Formula, Space group, System, Functional, Remark, Result
NiS2Te, R-3m, "neutral sulfur vacancy defect (Vac_{S}), 28-atom cell", r2SCAN+SOC, -, density of states within about 0.4 eV of the Fermi level 0.547 states/eV per atom
Ti-Al compound TiAl2, I4_1/amd, "manganese-on-aluminum substitution (Mn_{Al}) (next to 6 Al and 6 Ti), 6.25% Mn", HSE, -, density of states within about 0.4 eV of the Fermi level 0.347 states/eV per atom; spin polarisation near the Fermi level -3.97 %; net spin moment of the cell 2.938 μB; largest spin moment on one atom 3.903 μB
Cu2GeP2SiZr2, P-4m2, "tantalum-on-zirconium substitution (Ta_{Zr}), 1 in 8", HSE, -, density of states within about 0.4 eV of the Fermi level 0.175 states/eV per atom
strontium silver gallium germanide Sr2AgGa3Ge4, P-4m2, "neutral gallium self-interstitial (Ga_{i}), 30-atom cell", DFT-LDA, -, density of states within about 0.4 eV of the Fermi level 0.306 states/eV per atom
Ni-Cu-Zn compound NiCu6Zn, P4/mmm, -, mBEEF, -, density of states within about 0.4 eV of the Fermi level 0.345 states/eV per atom
SbScSeTe2, C2/m, "neutral tellurium-on-selenium antisite defect (Te_{Se}) (next to 6 Sb), 30-atom cell", r²SCAN, -, density of states within about 0.4 eV of the Fermi level 0.188 states/eV per atom
FePt2Ni, P4mm, "neutral Pt vacancy (next to 4 Ni and 8 Pt), 32-atom cell", GAM, -, density of states within about 0.4 eV of the Fermi level 1.011 states/eV per atom; spin polarisation near the Fermi level -53.20 %; net spin moment of the cell 34.38 μB; largest spin moment on one atom 3.103 μB
Se2TeY4, R-3m, "neutral selenium vacancy defect (Vac_{Se}), 28-atom cell", r²SCAN, -, density of states within about 0.4 eV of the Fermi level 0.646 states/eV per atom
titanium oxide Ti4O, Pmmm, -, GGA-PBEsol, -, density of states within about 0.4 eV of the Fermi level 0.715 states/eV per atom
Mn-Ni compound MnNi3, P6_3/mmc, "iron-on-manganese substitution (Fe_{Mn}), 1 in 6", HSE, "doubtful: the cells may be in different spin or electronic states, so their differences needn't come from the stated change", density of states within about 0.4 eV of the Fermi level 0.287 states/eV per atom; spin polarisation near the Fermi level -31.98 %; net spin moment of the cell 38.5 μB; largest spin moment on one atom 4.065 μB
Mn-Fe compound Mn2Fe5, P-1, -, HSE12s, -, density of states within about 0.4 eV of the Fermi level 0.370 states/eV per atom; spin polarisation near the Fermi level -33.72 %; largest spin moment on one atom 4.065 μB
tantalum aluminum boride Ta3AlB8, P6/mmm, "chlorine-on-boron substitution (Cl_{B}) (site 1 of 2), 12.5% Cl", vdW-DF-cx, "doubtful: the average over energy may be far from the value at the Fermi level itself, and can even change the other way", density of states within about 0.4 eV of the Fermi level 0.276 states/eV per atom
Ir-Pt-Pd compound IrPt6Pd, P4/mmm, "neutral iridium vacancy defect (Vac_{Ir}), 32-atom cell", AM05, -, density of states within about 0.4 eV of the Fermi level 1.469 states/eV per atom
Nb-Au compound Nb3Au, Pm-3n, "zirconium-on-niobium substitution (Zr_{Nb}), 1 in 24", HSE, -, density of states within about 0.4 eV of the Fermi level 0.918 states/eV per atom
titanium indium sulfide Ti3InS6, R-3, "aluminum-on-indium substitution (Al_{In}), 1 in 4", r2SCAN+rVV10, -, density of states within about 0.4 eV of the Fermi level 0.610 states/eV per atom
Fe14CoNi, I4/mmm, -, rSCAN, -, density of states within about 0.4 eV of the Fermi level 0.580 states/eV per atom; spin polarisation near the Fermi level -48.83 %; largest spin moment on one atom 2.762 μB
Ta-Mn-Ir-Rh compound TaMnIrRh, I-4m2, "neutral manganese-on-rhodium antisite defect (Mn_{Rh}), 32-atom cell", GGA-PBEsol, -, density of states within about 0.4 eV of the Fermi level 0.887 states/eV per atom; spin polarisation near the Fermi level -3.99 %; net spin moment of the cell 1.942 μB; largest spin moment on one atom 2.760 μB
Sc4PtPd2Zn, R-3m, "Hf substituting for Sc (14-fold site), 1 in 16", HSE, -, density of states within about 0.4 eV of the Fermi level 0.519 states/eV per atom
CNNbTa, P3m1, "fluorine-on-nitrogen substitution (F_{N}), 11.1% F", r²SCAN, -, density of states within about 0.4 eV of the Fermi level 0.440 states/eV per atom
Nb4O5, P42/nmc, "V substituting for Nb, 1 in 16", GGA-PBEsol, -, density of states within about 0.4 eV of the Fermi level 0.329 states/eV per atom
layered perovskite O4Sr2V, -, "yttrium-on-strontium substitution (Y_{Sr}), 1 in 10", GGA-PBEsol, -, density of states within about 0.4 eV of the Fermi level 0.273 states/eV per atom; spin polarisation near the Fermi level 70.78 %; net spin moment of the cell 5.267 μB; largest spin moment on one atom 0.919 μB
Y2IrRh3Ge4, C222, -, DFT-LDA, -, density of states within about 0.4 eV of the Fermi level 0.485 states/eV per atom
Rh-Zn-Sn compound Rh2ZnSn4, R-3m, "neutral tin-on-zinc antisite defect (Sn_{Zn}), 28-atom cell", GGA-PBEsol, -, density of states within about 0.4 eV of the Fermi level 0.421 states/eV per atom
SnTe2, I4/mmm, "Bi substituting for Sn, 1 in 10", DFT-LDA, -, density of states within about 0.4 eV of the Fermi level 0.547 states/eV per atom
Ti5Si3, P63/mcm, "In substituting for Ti (15-fold site), 1 in 20", TM, -, density of states within about 0.4 eV of the Fermi level 0.711 states/eV per atom
Nb-W-Mo-Co compound Nb3WMo2Co7, R3m, "silver-on-molybdenum substitution (Ag_{Mo}) (8-fold site), 1 in 8", GGA-PBEsol, "doubtful: the average over energy may be far from the value at the Fermi level itself, and can even change the other way", density of states within about 0.4 eV of the Fermi level 1.269 states/eV per atom
NOY2, R-3m, "arsenic-on-nitrogen substitution (As_{N}), 1 in 7", MS-PBEl, -, density of states within about 0.4 eV of the Fermi level 0.257 states/eV per atom
titanium aluminum nitride Ti5Al2N3, R-3m, "neutral aluminum-on-nitrogen antisite defect (Al_{N}) (site 1 of 2), 40-atom cell", DFT-LDA, -, density of states within about 0.4 eV of the Fermi level 0.464 states/eV per atom
Cr-Pt-Ni compound CrPt2Ni, P4/mmm, -, GGA-PBEsol, -, density of states within about 0.4 eV of the Fermi level 1.156 states/eV per atom; spin polarisation near the Fermi level 62.78 %; largest spin moment on one atom 2.521 μB
PtIn2, Fm-3m, "Pb substituting for Pt, 1 in 8", OFR2, -, density of states within about 0.4 eV of the Fermi level 0.378 states/eV per atom
Y2PdGe2, P4/mbm, -, GGA-PBEsol, -, density of states within about 0.4 eV of the Fermi level 0.575 states/eV per atom
titanium chromium molybdenum carbide Ti2CrMoC4, P-1, "neutral titanium-on-chromium antisite defect (Ti_{Cr}), 32-atom cell", HSE, -, density of states within about 0.4 eV of the Fermi level 0.192 states/eV per atom; spin polarisation near the Fermi level -11.49 %; net spin moment of the cell 2.332 μB; largest spin moment on one atom 2.378 μB